HSE06@PBE gives ruthenium tetroxide (C2/c, no. 15) (at 8 GPa) a calculated VBM–CBM gap of 3.3 eV.